DFT (r2SCAN) run on zinc-blende GaAs (space group F-43m), C on As's site next to a vacancy of As, charge 0, C1 symmetry finished: mean C–Ga distance over 3 neighbors of the defect C atom in a 64-site cell with one k-point = 2.034 Å, total magnetic moment (spin contribution) = 0 μ_B